formula, space group, case, theory, remark, result
ordered Ta0.5Nb0.5C, P-6m2, -, WC, doubtful: it includes the strain energy of another functional's geometry, formation energy from the elements -0.5 eV/atom
ordered CdSe0.25S0.75, P-43m, -, PBEsol, -, average volume per atom 26 Å^3/atom
HfSeTe, P3m1, "sheet, 1 layer", LDA, -, D(E) averaged from about 0.2 eV below to about 0.2 eV above E_F 0.268 states/eV per atom
Sc3In2Ga3BAl3N12, P3, -, PET-OMat-S (machine-learned potential), -, v_t (polycrystal) 3.993 km/s; Debye temperature Θ_D from the average sound velocity 576.6 K
NbTaHfC3, I4mm, -, MACE-MPA-0 (machine-learned potential), -, polycrystalline shear modulus in the Voigt-Reuss-Hill approximation 212.7 GPa; aggregate Young's modulus Y (VRH) 523.3 GPa; elastic constant C11 601.6 GPa; elastic constant C12 225.1 GPa; elastic constant C13 145.6 GPa; elastic constant C33 673.7 GPa
PtNi, R-3m, "(11-20)-oriented surface, t_film = 8.0 Å", PBEsol, -, mean distance to the closest neighbouring atom 2.518 Å; height difference between the highest and lowest nuclei in the film 6.611 Å; shortest nearest-neighbor distance 2.457 Å
In2CS, P3m1, "neutral S vacancy, 36-atom cell, from the pure elements", r2SCAN, doubtful: it includes the strain energy of another functional's geometry, E_form 2.6 eV
MoW2S6, -, "neutral Vac_S defect (next to 3 W) in a sheet, 27-atom supercell, elemental reference states", PET-OMat-S (machine-learned potential), -, E_form 3.0 eV
alpha-HgNa, -, -, rev-vdW-DF2, -, calculated E_g 0.0 eV
Cs2SnBr2I4, Imm2, "(110) surface, 6.6 Å film", HSE06@PBE, -, ionization potential (IP) 6.3 eV
NbHfS4, P-3m1, "neutral Vac_Nb defect, supercell size: 24 atoms", optB88-vdW, -, D(E) averaged from about 0.4 eV below to about 0.4 eV above E_F 0.244 states/eV per atom
ordered GeS0.25Te0.25Se0.5, Pm, "Al_Ge defect (site 2 of 4), substitution level 1/16", r2SCAN, "doubtful: the moment doesn't fit the electron count, so bands are partly filled on this k-mesh", total magnetic moment per cell 0.555 μB; maximum local spin moment 0.059 μB
Ni3S4, I4_1/amd, -, r2SCAN, -, lattice parameter along the a axis 6.641 Å; c-axis length 9.392 Å
anatase (TiO2), -, "neutral Vac_Ti defect, oxygen-rich, 30 atoms/cell", SevenNet-l3i5 (machine-learned potential), -, E_form 5.5 eV
InGaS3, Cm, "(010) surface, 7.7 Å film", PBEsol, doubtful: it includes the strain energy of another functional's geometry, surface energy per unit area 0.3 J/m²
HfTa2C3, I4/mmm, -, r2SCAN, -, formation energy from the elements -0.9 eV/atom